Simulation summary

1. amorphous WO3 with 4.1 OH per nm² (a model of tungsten's native oxide), carrying the product of Mo(PhEt)2 → Mo(PhEt)* + PhEt, reaction Mo(PhEt)* + H2 → MoH(PhEt·H)*, 1.46 nm² cell: r2SCAN+rVV10 (remark: one patch of a glass that a learned potential made; the precursor's own reaction is doubtful) lower bound on the saddle-point imaginary frequency 209 cm-1
2. amorphous SiO2 surface with an OH density of 4.1 nm⁻², reaction C10H23OSi* + H* → C10H24OSi at a full inhibitor layer of (dimethylamino)dimethyl(octyl)silane (bound by SiMe2(nOct)(NMe2) + H* → SiC10H23* + C2H7N; 2.8 per nm²), supercell area of 1.45 nm²: r2SCAN+rVV10 (remark: an unconfirmed saddle; one patch of a glass that a learned potential made; the slab has a lower form) lower bound on the saddle-point imaginary frequency 45 cm-1
3. pristine Si0.5Ge0.5(100) with tilted dimers in a p(2×2) arrangement, reaction Si3H8 → SiH2(SiH3)* + SiH3*, supercell area of 1.22 nm²: r2SCAN+rVV10 (remark: an unconfirmed saddle; one random arrangement of the alloy) lower bound on the saddle-point imaginary frequency 114 cm-1
4. pristine W(110), reaction C3H7O* → C3H7* + O* at a full inhibitor layer of isopropanol (bound by iPrOH → C3H7O* + ½ H2; 4.0 per nm²), supercell area of 1.48 nm²: r2SCAN+rVV10 (remark: an unconfirmed saddle; its electronic state is in doubt) lower bound on the saddle-point imaginary frequency 214 cm-1
5. bare cubic TaN(100), distorted, reaction HfCp(OMe)3 → Hf(C5H5)(OMe)2* + OMe* (HfCp(OMe)3 = (cyclopentadienyl)trimethoxohafnium), 1.54 nm² cell: r2SCAN+rVV10 (remark: a structure isn't fully relaxed; the ideal slab's distortion is peculiar to this cell) lower bound on the saddle-point imaginary frequency 80 cm-1